Simulation summary

RuPdGa2 (space group Fm-3m), Fe substituting for Ru, 1 in 8 by PBEsol → substitution energy 0.65 eV
monoclinic mercury(II) oxide (space group C2/c) by HISS+SOC → theoretical widest gap near the Fermi level 3.239 eV, theoretical gap between filled and empty levels 3.239 eV; vs lab value: HgO (Pnma): band gap 2.2 eV